DFT-PBE predicts that SiGe in P3m1 has a formation energy per atom of 0.0 eV per atom.